Computed values

Q: What does PBEsol give for B1-phase Zn0.67Mg0.33O with Ca occupying 16.7% of cation sites (σ = 0, single SQS configuration, Zn24Mg16Ca8O48) (remark: not checked against measurements)?
A: The a lattice parameter is 4.343 Å.

Task: estimate the LDA result for polar orthorhombic (Pca21) Hf0.5Zr0.5O2 with Ti on 12.5% of the cation sites ((111) film at -2% biaxial strain, one quasi-random Hf14Zr14Ti4O64 cell) (remark: not checked against measurements).
Answer: a lattice parameter 5.123 Å, b-axis lattice parameter 4.919 Å and unit-cell dimension along the c axis 4.950 Å

Task: estimate the PBEsol result for polar orthorhombic (Pca21) Hf0.5Zr0.5O2 with Al on 3.12% of the cation sites and H on 1.56% of the anion sites (σ = 0, single SQS configuration, Zr16Hf15AlO63H) (remark: not checked against measurements).
Answer: a lattice parameter 5.240 Å, b-axis lattice parameter 5.021 Å and unit-cell dimension along the c axis 5.039 Å

Q: What does r²SCAN give for Ga/Gd co-doped zinc-blende AlN (12.5% Ga and 12.5% Gd, as fractions of cation sites) (σ = 0, single SQS configuration, Al36Ga6Gd6N48) (remark: not checked against measurements)?
A: The a lattice parameter is 4.503 Å.

Task: estimate the r²SCAN result for ZnO with 25% cation-site Cd doping in the layered-hexagonal (h-BN-type) phase, layers held planar (+3% biaxial strain relative to the wurtzite phase's (0001) plane, one Zn36Cd12O48 SQS cell) (remark: not checked against measurements).
Answer: a lattice parameter 3.430 Å and unit-cell dimension along the c axis 4.750 Å

Task: estimate the PBEsol result for Ca-Hf co-doped h-BN-like Al0.67Sc0.33N (4.17% Ca, 4.17% Hf of cation sites), constrained to be planar (σ = 0, single SQS configuration, Al28Sc16Hf2Ca2N48) (remark: not checked against measurements).
Answer: a lattice parameter 3.484 Å and unit-cell dimension along the c axis 4.317 Å

Task: estimate the r²SCAN+rVV10 result for polar orthorhombic (Pca21) ZrO2 with Ho on 18.8% of the cation sites and compensating vacancies on 4.69% of the O sites (stress-free, one quasi-random Zr26Ho6O61 cell) (remark: not checked against measurements; the polar phase is strongly distorted; a more distorted form of the stress-free polar phase is lower).
Answer: a lattice parameter 5.240 Å, b-axis lattice parameter 5.128 Å and unit-cell dimension along the c axis 5.163 Å

Task: estimate the r²SCAN result for Mg/Hf co-doped zinc-blende Al0.67Sc0.33N (4.17% Mg and 4.17% Hf, as fractions of cation sites) (σ = 0, single SQS configuration, Al28Sc16Hf2Mg2N48) (remark: not checked against measurements).
Answer: a lattice parameter 4.574 Å